Calculated properties

DD-PBE0 on HSE06 geometries predicts that the complex formed by Zr-site Sr and Zr-site Ta (Sr_Zr–Ta_Zr) in monoclinic O2Zr (charge 0, spin 1/2, about C1 symmetry, nucleus: Zr with 7 O at 2.04 to 2.31 Å, 3.91 Å from the atom with the most spin) (remark: this charge is never the stable one; the sign means little, as η is near 1) has a quadrupolar coupling constant of ⁹¹Zr of 23.3 MHz.
DFT-HSE06 gives the complex formed by Hf-site Mg and an O monovacancy (Mg_Hf–V_O) in ordered Hf0.5Zr0.5O2 in Pc, no. 7 (polar orthorhombic phase, Hf and Zr in alternate (001) planes, charge -1, spin 1/2, on the O site with 2 Hf and 1 Zr at a mean 2.11 Å, about C1 symmetry, nucleus: Zr with 7 O at 2.04 to 2.28 Å, 3.54 Å from the atom with the most spin) a quadrupolar coupling constant of ⁹¹Zr of 22.7 MHz, an EFG asymmetry (V_xx − V_yy)/V_zz of 0.23, a spin-up minus spin-down electron count in the atom's Voronoi cell of 0.008 electrons, a s contribution to the site's PAW-sphere spin magnetisation of 0.002 electrons and a d-orbital spin population in the atom's PAW sphere of 0.005 electrons.
r2SCAN on HSE06 geometries gives H in an interstitial position (H_i) in O4SiZr in I41/amd, no. 141 (charge 0, spin 1/2, about C1 symmetry, nucleus: Zr with 8 O at 2.16 to 2.34 Å and 1 H at 2.53 Å, with the most spin) (remark: not checked against measurements; this charge is never the stable one) a quadrupolar coupling constant of ⁹¹Zr of -45.8 MHz.
DFT-HSE06 gives the complex formed by Si-site Zr and Na in an interstitial position (Zr_Si–Na_i) in α-quartz O2Si in P3221, no. 154 (charge 0, spin 1/2, about C1 symmetry, nucleus: Zr with 4 O at 1.97 to 2.06 Å, part of the defect and with the most spin) (remark: not checked against measurements; this charge is never the stable one) a quadrupolar coupling constant of ⁹¹Zr of 66.5 MHz and an EFG asymmetry (V_xx − V_yy)/V_zz of 0.55.
DD-PBE0 on HSE06 geometries predicts that Y-site Zr (Zr_Y) in cubic O3Y2 in Ia-3, no. 206 (charge 0, spin 1/2, on the Y site with 6 O at a mean 2.28 Å, about C3 symmetry, nucleus: Zr with 6 O at 2.17 to 2.25 Å, part of the defect and with the most spin) (remark: not checked against measurements) has a quadrupolar coupling constant of ⁹¹Zr of -28.7 MHz.
r2SCAN on HSE06 geometries predicts that Nb on Hf's site next to Zr on Hf's site in monoclinic HfO2 in P21/c (charge -1, spin 1, about C1 symmetry, nucleus: Zr with 7 O at 1.99 to 2.28 Å, part of the defect, 3.92 Å from the atom with the most spin) (remark: not checked against measurements) has a quadrupolar coupling constant of ⁹¹Zr of -30.4 MHz.